Simulation summary

O3-LiMoO$_{2}$ (10$\bar{1}$0), 4.0 Å film | r2SCAN meta-GGA | work function 3.83 eV
cubic La$_{5}$Ru$_{3}$Ga$_{2}$ [#199], In-on-Ga substitution (In$_{\mathrm{Ga}}$), 1 in 8 | HSE06 hybrid DFT | calculated gap between filled and empty levels 0.000 eV
wolframite-type iron vanadate (001) [#13], 9.5 Å film | TASK (remark: not the ground state) | largest spin moment on one atom 4.163 μB
Pt3Pd5 [R-3m], Ni substituting for Pd (site 3 of 3), 1 in 20 | r2SCAN meta-GGA (remark: doubtful) | spin polarisation near the Fermi level -22.93 % | net spin moment of the cell 12.86 μB
orthorhombic MoRhP [#62] | GGA-PBEsol | density of states within about 0.4 eV of the Fermi level 0.488 states/eV per atom
TiTa3Co8 [P-4m2], neutral Ti-on-Ta antisite (next to 12 Co and 4 Ta), 24-atom cell | GGA-PBEsol | density of states within about 0.4 eV of the Fermi level 1.409 states/eV per atom | spin polarisation near the Fermi level -11.77 % | net spin moment of the cell 5.235 μB | largest spin moment on one atom 0.381 μB
rhombohedral BaSrPBr [#160] | GGA-PBEsol | calculated smallest direct gap 1.288 eV
Sr2MgRh4As3 [C222] | HSE06 hybrid DFT | density of states within about 0.4 eV of the Fermi level 0.412 states/eV per atom
hexagonal SrCuAs [#194], Pb-on-Cu substitution (Pb$_{\mathrm{Cu}}$), 1 in 8 | r2SCAN+rVV10 | substitution energy 1.83 eV
La3Ag3Zn8 [C2/m] | optPBE-vdW | density of states within about 0.4 eV of the Fermi level 0.591 states/eV per atom
triclinic In$_{4}$Al$_{3}$P$_{2}$As$_{5}$ [#1] | HSE06 hybrid DFT | calculated widest gap near the Fermi level 1.521 eV | calculated gap between filled and empty levels 1.521 eV
ordered In$_{0.5}$Ga$_{0.5}$Te, Zn-on-In substitution (Zn$_{\mathrm{In}}$) in a sheet, 1 in 9 | r2SCAN+rVV10 (remark: doubtful: the moment doesn't fit the electron count, so bands are partly filled on this k-mesh) | calculated widest gap near the Fermi level 1.294 eV | calculated gap between filled and empty levels 0.000 eV
monoclinic SiO$_{2}$ (silica) [#12], Al-on-Si substitution (Al$_{\mathrm{Si}}$) (site 2 of 3), 1 in 12 | GGA-PBEsol | net spin moment of the cell 1 μB | largest spin moment on one atom 0.134 μB
rhombohedral Cu$_{3}$Al$_{2}$ (10$\bar{1}$1) [#166], 9.3 Å film | PET-MAD-S 1.6 (machine-learned potential) | surface energy 1.42 J/m²
AuInTe2 [I-42m] | HSE06 hybrid DFT | calculated smallest direct gap 1.900 eV
ScBiS2 [C2/c], (010) surface, 3.6 Å film | r2SCAN meta-GGA | surface energy 0.57 J/m²
BaSnNb2O8 [C2/m] | DFT-LDA | calculated smallest direct gap 4.189 eV
La3In2Ga [P-3m1], (10-10) surface, 9.4 Å film | GGA-PBEsol | work function 3.16 eV
monoclinic TaMo$_{3}$Se$_{6}$Te$_{2}$ [#8] | r2SCAN meta-GGA | density of states within about 0.4 eV of the Fermi level 0.362 states/eV per atom
rhombohedral Al$_{6}$Ge$_{5}$ [#167], Ru-on-Al substitution (Ru$_{\mathrm{Al}}$), 1 in 24 | SOGGA11 (remark: doubtful: it includes the strain energy of another functional's geometry) | substitution energy 1.51 eV
rhombohedral B$_{5}$PAs$_{3}$Sb (11$\bar{2}$0) [#160], 3.4 Å film | GGA-PBEsol | ionization energy 5.34 eV
KGeF2Cl [P21/m] | DD-PBE0 | calculated widest gap near the Fermi level 6.285 eV | calculated gap between filled and empty levels 6.285 eV
monoclinic Hf$_{2}$CuGe$_{2}$ [#12] | TASK | density of states within about 0.2 eV of the Fermi level 0.342 states/eV per atom
orthorhombic AgCuAu$_{2}$Sn$_{2}$ [#67] | GGA-PBEsol | formation energy -0.11 eV per atom